Computed values

Calculations on the (010) facet of kagome-staircase manganese orthovanadate with r2SCAN+U+rVV10 yield a γ<sub>surf</sub> of 1.14 J/m².

With r2SCAN meta-GGA, we obtain for the (10-14) surface of BiGaO3 (space group R3c) a γ<sub>surf</sub> of 0.99 J/m².

With r2SCAN+rVV10, we obtain for the (010) surface of Mg3ZnTe4 (space group Pmm2) a γ<sub>surf</sub> of 0.44 J/m².

Calculations on the (321) facet of tetragonal Tl<sub>2</sub>CdSnTe<sub>4</sub> (space group I-42m, No. 121) with r2SCAN+rVV10 yield a γ<sub>surf</sub> of 0.39 J/m².

Calculations on the (10-1) surface of LuTi8Nb8Sb7O48 (space group P1) with r2SCAN meta-GGA yield a γ<sub>surf</sub> of 0.91 J/m².

Calculations on the (01-15) facet of rhombohedral Hf<sub>2</sub>Rh<sub>3</sub>In<sub>2</sub> (space group R3m, No. 160) with r2SCAN meta-GGA yield a γ<sub>surf</sub> of 1.73 J/m².

Calculations on the (100) facet of orthorhombic SrPrCuSe<sub>3</sub> (space group Pnma, No. 62) with r2SCAN+rVV10 yield a γ<sub>surf</sub> of 0.75 J/m².

Calculations on the (102) facet of tetragonal ordered CaHg<sub>0.5</sub>Zn<sub>0.5</sub>S<sub>2</sub> (space group I-42m, No. 121) with r2SCAN meta-GGA yield a γ<sub>surf</sub> of 0.43 J/m².

Calculations on the (210) facet of tetragonal ordered ZnSe<sub>0.5</sub>S<sub>0.5</sub> (space group P-4m2, No. 115) with r2SCAN+rVV10 yield a γ<sub>surf</sub> of 0.78 J/m².

Calculations on the (31-3) facet of monoclinic Hf<sub>4</sub>CuGe<sub>4</sub> (space group C2/m, No. 12) with r2SCAN meta-GGA yield a γ<sub>surf</sub> of 1.58 J/m².

With r2SCAN+rVV10, we obtain for the (100) facet of monoclinic YAlSe<sub>3</sub> (space group P2<sub>1</sub>/c, No. 14) a γ<sub>surf</sub> of 0.42 J/m².

With r2SCAN+rVV10, we obtain for the (11-21) facet of hexagonal LaIr<sub>3</sub>Ge<sub>2</sub> (space group P6/mmm, No. 191) a γ<sub>surf</sub> of 1.71 J/m².

With r2SCAN meta-GGA, we obtain for the (001) facet of ZrAl3-type Pd<sub>3</sub>In a γ<sub>surf</sub> of 1.59 J/m².

Calculations on the (010) facet of beta-NaFeO2-type lithium thioindate with r2SCAN+rVV10 yield a γ<sub>surf</sub> of 0.64 J/m².

Calculations on the (100) facet of C15 HfNi<sub>2</sub> (space group Fd-3m, No. 227) (nonmagnetic calculation) with DFT (PBEsol) yield a γ<sub>surf</sub> of 2.38 J/m².

Calculations on the (0001) surface of Pd12Cu6Sb (space group R-3) with r2SCAN meta-GGA yield a γ<sub>surf</sub> of 1.36 J/m².

With r2SCAN meta-GGA, we obtain for the (11-1) facet of monoclinic ordered AgAlSe<sub>1.5</sub>S<sub>0.5</sub> (space group C2, No. 5) a γ<sub>surf</sub> of 0.45 J/m².

Calculations on the (11-20) facet of rhombohedral CdGaAl<sub>3</sub>Sb<sub>4</sub>Se (space group R3m, No. 160) with r2SCAN+rVV10 yield a γ<sub>surf</sub> of 0.68 J/m².

Calculations on the (113) facet of tetragonal Fe<sub>5</sub>Pd<sub>7</sub> (space group P4/mmm, No. 123) with DFT (PBEsol) yield a γ<sub>surf</sub> of 1.90 J/m².

With DFT (PBEsol), we obtain for the (21-32) surface of Ti5Si3C (space group P63/mcm) a γ<sub>surf</sub> of 2.57 J/m².

With r2SCAN meta-GGA, we obtain for the (101) surface of Bi6Ti3WO18 (space group P1) a γ<sub>surf</sub> of 0.84 J/m².

Calculations on the (201) surface of LaPdGa (space group Pnma) with r2SCAN meta-GGA (remark: perhaps lowered by a distortion) yield a γ<sub>surf</sub> of 1.08 J/m².

With r2SCAN meta-GGA, we obtain for the (10-14) surface of MgSnO3 (space group R32) a γ<sub>surf</sub> of 1.76 J/m².

Calculations on the (001) facet of α-molybdenum digermanide with r2SCAN meta-GGA yield a γ<sub>surf</sub> of 1.70 J/m².

Calculations on the (130) facet of orthorhombic Y<sub>3</sub>GaO (space group Cmcm, No. 63) with r2SCAN+rVV10 yield a γ<sub>surf</sub> of 1.24 J/m².

Calculations on the (110) facet of orthorhombic strontium scandate (space group Cmcm, No. 63) with r2SCAN meta-GGA yield a γ<sub>surf</sub> of 1.11 J/m².

With r2SCAN meta-GGA, we obtain for the (001) facet of orthorhombic SrLuCuS<sub>3</sub> (space group Cmcm, No. 63) a γ<sub>surf</sub> of 0.74 J/m².

With r2SCAN meta-GGA, we obtain for the (010) facet of triclinic TlAg<sub>23</sub>S<sub>8</sub>F<sub>8</sub> (space group P1, No. 1) (remark: perhaps lowered by a distortion) a γ<sub>surf</sub> of 0.33 J/m².

With r2SCAN meta-GGA, we obtain for the (111) facet of cubic PaTiTc<sub>2</sub> (space group Fm-3m, No. 225) a γ<sub>surf</sub> of 1.88 J/m².

Calculations on the (2-10) facet of triclinic Ca<sub>35</sub>RuN<sub>12</sub>Te<sub>18</sub> (space group P1, No. 1) with r2SCAN+rVV10 yield a γ<sub>surf</sub> of 0.73 J/m².

With r2SCAN meta-GGA, we obtain for the (10-13) facet of hexagonal MnRu<sub>3</sub> (space group P6<sub>3</sub>/mmc, No. 194) a γ<sub>surf</sub> of 2.72 J/m².

With r2SCAN meta-GGA, we obtain for the (11-20) facet of rhombohedral ordered Mg<sub>0.25</sub>Zn<sub>0.75</sub>Se<sub>0.0625</sub>S<sub>0.9375</sub> (space group R3m, No. 160) a γ<sub>surf</sub> of 0.56 J/m².